Calculated properties

Calculations on trigonal As₂Se₃ (P3̄m1) with r2SCAN+D3(BJ) yield a Voigt–Reuss–Hill shear modulus of 21.95 GPa, a Young's modulus (Voigt–Reuss–Hill average) of 55.75 GPa, an elastic stiffness coefficient c11 of 113.7 GPa, an elastic stiffness coefficient c12 of 31.34 GPa and an elastic stiffness coefficient c13 of 16.35 GPa. Measurements on As2Se3 (amorphous) find a shear modulus of 8 GPa. Measurements on As2Se3 (amorphous, glass) find a Young's modulus of 18.3 GPa.
With GGA-PBEsol, we obtain for monoclinic Fe₂Te (C2/m) a volume per atom of 16.0 Å³/atom.
With GGA-PBEsol, we obtain for cubic SnTe₂ (Pa3̄) a calculated electronic band gap of 0.00 eV.
With r2SCAN+rVV10, we obtain for monoclinic TaZnCd₂In₃ (C2/m) a volume per atom of 21.4 Å³/atom.
Calculations on trigonal LaRh₂O₆ (P3̄1m) (+1.2% biaxial strain in the (10-10) plane) with HSE yield a magnetic moment of 0.33 μB/atom.
With GGA-PBEsol, we obtain for CaRu2BGe2 (P4/mmm) an elastic stiffness coefficient c33 of 247.0 GPa, an elastic stiffness coefficient c44 of 53.04 GPa, a polycrystalline Poisson's ratio ν (Hill average) of 0.257, a longitudinal sound speed in the polycrystalline material of 6.089 km/s, a shear sound speed (polycrystalline) of 3.482 km/s and an elastic-constant Debye temperature TD of 461.6 K.
With EAM (force field), we obtain for tetragonal Co₄Ni₃ (I4/mmm) a compression modulus of 179 GPa.
Calculations on tetragonal CSe₂ (P4₂/mnm) (at 0.5 GPa) with r2SCANh yield a calculated lowest direct bandgap of 2.836 eV.
With optB86b-vdW, we obtain for orthorhombic ordered SrMn₂Si₁.₅Ge₀.₅ (Amm2) a D(E) averaged from about 0.2 eV below to about 0.2 eV above EF of 0.588 states/eV per atom, an electron spin polarization in an energy window around EF of -29.53 % and a largest atomic spin magnetic moment of 2.001 μB.
With GGA-PBEsol, we obtain for Co2PtNi (Amm2) (-4.5% biaxial strain in the (100) plane) (remark: doubtful) an out-of-plane strain ε⊥ for the (100) orientation of 3.328 %.
Calculations on Al2TeS4 (C2/m) (+1.5% shear strain between [010] and [100]) with DFT-LDA yield a calculated lowest direct bandgap of 1.660 eV.
With GGA-PBEsol, we obtain for monoclinic Co₂Pd₂Ni₃ (Cm) (+1.5% shear strain between [010] and [100]) a D(E) averaged from about 0.2 eV below to about 0.2 eV above EF of 1.131 states/eV per atom, an electron spin polarization in an energy window around EF of -75.72 %, a largest atomic spin magnetic moment of 1.888 μB, an elastic strain energy of 1.138 meV atom⁻¹ and a shearing stress (τ) of 2.047 GPa.